Simulation summary

amorphous silicon oxycarbide with 9% C and no H (modelled as Si42C10O64), reaction Si-O + HBr → Si-Br + H-O of one molecule with one Si-O bond, at one 1.68 Å bond picked for a low transition state, with the attacked Si bonded to 3 O and 1 C, and the leaving O to 2 Si at an angle of 125° to the bond by r2SCAN+rVV10 (remark: barely checked against measurements; the glass is a bond-switching model; probably about 0.2 eV too low, to judge by coupled cluster on molecules) => transition-state energy (relative to the free gas and the empty glass) 0.11 eV, activation barrier (from the molecule's lowest state beside the bond) 0.62 eV
Al-Sc compound Al3Sc in Pm-3m, cubic, Be diffusing by the vacancy mechanism, on Al's site, paired with a vacancy of Al by RPBE on r2SCAN geometries (remark: the same calculation in r2SCAN missed its lab check) => activation energy of diffusion at a fixed vacancy concentration 1.02 eV
W(001)/orthorhombic Hf0.5Zr0.5O2/W(001) stack with 6.0 extra O atoms per nm², W atom (bonded to 1 O at 2.29 Å and 11 W at 2.72 to 3.32 Å; 2.9 Å from the defect's centre; 1.4 Å into the electrode from the electrode's outer plane that the polarization points towards) at a W vacancy (in the electrode's outer plane that the polarization points towards) in a stack by LAK ΔSCF on r2SCAN geometries (remark: atoms' shifts narrowly missed their lab check; one small model of the interface; the stack has a lower, rebuilt form; includes a wider rearrangement of the stack; atoms move off their sites) => core-level W 4f7/2 binding energy (from the Fermi level, calibrated to one measured line) 31.30 eV, core-level W 4f binding-energy shift (relative to the mean line inside the electrode without the defect) 0.27 eV
cubic Y2O3, Co on the Y site, charge -2, spin 1, on the Y site with 6 O at a mean 2.28 Å, about C1 symmetry, nucleus: Y with 6 O at 2.23 to 2.36 Å, 3.27 Å from the atom with the most spin by DD-PBE0 on HSE06 geometries => net spin on the atom (in its Voronoi cell) -0.034 electrons
the reaction SiH2* → SiH* + H* on Co/Si-terminated CoSi2(110) by r2SCAN+rVV10//rev-vdW-DF2 (remark: the same calculation in rev-vdW-DF2 missed its lab check; the saddle has no imaginary mode on a rigid slab; the top lies below the separated reactants or products) => activation barrier from the adsorbed reactant -0.05 eV
HfSiO4 in I4_1/amd, tetragonal, F on the O site complexed with B on the Si site, in its lowest form at each charge by HSEsol (remark: not checked against measurements) => relaxation volume (charge 0) -4.1 Å³, slope of the formation energy with tensile biaxial strain in the (001) plane (charge 0) 49 meV/%, slope of the formation energy with tensile strain under uniaxial stress along [100] (charge 0, minimum over orientations) -9 meV/%, slope of the formation energy with tensile strain under uniaxial stress along [100] (charge 0, maximum over orientations) 55 meV/%
Ge vacancy near the interface of HfO2/SiO2 on Si0.75Ge0.25(001) pseudomorphically strained to Si, 3.1 Å into the Si0.75Ge0.25 from interface 4, the lower (001) face of Si0.75Ge0.25 against SiO2, at a site bonded to 2 Ge + 2 Si by HSE06 (remark: one site in one model; not converged with the cell's size; this method missed its lab check) => transition level above valence band of Si0.75Ge0.25 (0/-1) 0.37 eV, transition level below conduction band of Si0.75Ge0.25 (0/-1) 0.54 eV, transition level above valence band of amorphous HfO2 (0/-1) 3.87 eV, transition level below conduction band of amorphous HfO2 (0/-1) 1.69 eV, transition level above valence band of amorphous SiO2 (0/-1) 4.43 eV, transition level below conduction band of amorphous SiO2 (0/-1) 3.04 eV
beta-Ga2O3, O vacancy complexed with Be on the Ga site, on the Ga site with 4 O neighbours at a mean 1.84 Å and the O site with 3 Ga neighbours at a mean 1.91 Å, net spin 1 μB at charge 0 and 0 μB at charge -1, in a metastable form at charge -1 by r²SCAN (remark: one charge is never the lowest (negative U); this method missed its lab check) => transition level above valence band (0/-1) 2.92 eV, transition level below conduction band (0/-1) 0.10 eV
a-In–Ga–Zn–O with cation ratio In:Ga:Zn = 1:4:1, Ga atom (bonded to 4 O; 3.61 Å from the defect) at an O vacancy (charge +2; the missing O was bonded to 1 In and 2 Ga; nearest metals Ga at 2.1 Å, In at 2.1 Å, Ga at 2.6 Å, Ga at 3.0 Å and In at 3.5 Å) by HSE06 on r2SCAN geometries (remark: such values missed their lab check; a learned potential made the glass) => quadrupole coupling C_Q of ⁷¹Ga 18.1 MHz
amorphous InGaZnO4 cooled from the melt at 270 K/ps, O atom (neighbours Zn at 1.94 Å (which has 4 O), Zn at 2.05 Å (4 O), In at 2.07 Å (5 O), Zn at 2.13 Å (4 O); 1.94 Å from the defect) at an O vacancy (charge +2; the missing O was bonded to 1 In, 1 Ga and 1 Zn; nearest metals Zn at 1.9 Å, In at 2.2 Å, Zn at 2.5 Å, Ga at 3.1 Å and Zn at 3.4 Å), 1 eV broadening, energy scale calibrated to ZnO's measured peak by r2SCAN with a full core hole (remark: not checked against measurements; a learned potential made the glass; includes a lasting rearrangement of the glass) => peak cross-section of the O K-edge absorption (1st of 4 peaks) 1.15 Mb, peak cross-section of the O K-edge absorption (2nd of 4 peaks) 0.57 Mb, peak cross-section of the O K-edge absorption (3rd of 4 peaks) 0.58 Mb, peak cross-section of the O K-edge absorption (4th of 4 peaks) 0.46 Mb
Mn on W's site beside O on Se's site in free-standing monolayer 2H-WSe2 by HSE06 (remark: a hybrid suits the metal reservoir poorly; not checked against measurements) => formation energy when neutral (from α-Mn, O2 gas, bcc W and solid Se) 0.42 eV
aqueous cleavage of the Ge-Si bond of Ge(OH)2-Si on an edge of a ten-atom cage cut from silicon and capped with H, as on a (100) face, with Si elsewhere (a cluster model of SiGe) by F⁻, 3 further explicit waters, etchant at 1 mol/L, associative path by ωB97M-V/C-PCM//B3LYP-D4 (remark: this method missed its lab check; ωB97M-V's barriers for Ge and SiGe are far above those from measured etch rates) => Gibbs energy barrier at 25 °C (largest rise from the reactants or any minimum reached first) 106.4 kJ/mol, log10 of the Eyring rate per bond in s⁻¹ (25 °C, 1 mol/L of etchant) -5.8
Si-Cl cleavage by HF2⁻(aq) in SiH3-Cl, 3 further explicit waters, etchant at 1 mol/L, associative path by DLPNO-CCSD(T)/CBS//B3LYP-D4 plus ωB97M-V/SMD solvation (remark: this method missed its lab check; no saddle was found, so a constrained structure stands in for it) => Gibbs energy of the second transition state relative to the separated reactants (Si-Cl breaks, 25 °C) -18.1 kJ/mol
monoclinic ZrO2 in P21/c, Ge on Zr's site next to Mg on Zr's site, charge -1, spin 1/2, about C1 symmetry, nucleus: Zr with 7 O at 2.01 to 2.33 Å, 2.16 Å from the atom with the most spin by DD-PBE0 on HSE06 geometries (remark: this charge is never the stable one) => quadrupole coupling eQVzz/h of ⁹¹Zr -39.1 MHz, net spin on the atom (in its Voronoi cell) -0.017 electrons
α-Al2O3 in R-3c, Cl on O's site next to Zr on Al's site, in its lowest form at each charge by DD-r2SCAN (remark: the spin is unsure; not checked against measurements) => relaxation volume (charge 0) 24.3 Å³
BN in F-43m, cubic, lattice B atom given an initial recoil energy, bonded to 4 N, 184-atom cell at 0 K, kicked about 3° off [-1-1-1], 68° from pointing at a bonded neighbour, on a line that passes 0.2 Å from the N atom 4.7 Å ahead, one trajectory after a recoil of 61.6 eV by PBEsol on r2SCAN geometries (remark: not checked against measurements) => energy stored in the relaxed damage 14.06 eV